1. monoclinic Ca₃Cu₂Zn₄ in C2/m: r2SCAN C11 66.8 GPa, C12 43.5 GPa, C13 32.6 GPa, C22 92.6 GPa, C23 41.2 GPa, C33 77.4 GPa
2. La6InBi in P4/mmm: r2SCAN C11 59.1 GPa, C12 30.9 GPa, C13 30.6 GPa, C33 62.0 GPa, C44 29.1 GPa, C66 26.5 GPa